Computed values

Sr5VN5 (Pbcm) / DFT-HSE06 / theoretical least direct gap 2.35 eV / theoretical band gap with spin-orbit coupling 2.33 eV
KCuSbCl6 (P1) / r2SCAN+rVV10 / volume 27 Å³ per atom
Ag2Nb2(P2O7)3 (P6_3/m) / DFT-r2SCAN / electrons per atom (filled shells, Ag 4d) 9.9 / band centre from the valence band top (filled shells, Ag 4d) -0.63 eV / electrons per atom (filled shells, Nb 4d) 2.4 / band centre from the valence band top (filled shells, Nb 4d) -6.54 eV / electrons per atom (filled shells, P 3p) 1.0 / band centre from the valence band top (filled shells, P 3p) -6.89 eV
La2MnPt3Sb4 (P-4m2) / DFT-r2SCAN / mean Bader charge (La) 1.62 e / mean Bader charge (Mn) 0.57 e / mean Bader charge (Pt) -1.22 e / mean Bader charge (Sb) -0.04 e
AgZnInF6 (P-31c) / DFT-r2SCAN / electron mass (in the ab plane) 0.48 m_e / electron mass (along c) 0.54 m_e
Ba2Ga3Te6O16F5 (P4/mbm) / DFT-r2SCAN / electrons per atom (filled shells, Ba 5p) 5.9 / band centre from the valence band top (filled shells, Ba 5p) -10.26 eV / electrons per atom (filled shells, Ga 4s) 0.5 / band centre from the valence band top (filled shells, Ga 4s) -6.41 eV / electrons per atom (filled shells, Ga 4p) 0.7 / band centre from the valence band top (filled shells, Ga 4p) -4.39 eV
SrAuCd (Pnma) / DFT-r2SCAN / bulk modulus 51 GPa
VRhAs (Pnma) / DFT-r2SCAN / distance to the next valence band of its spin 0.24 eV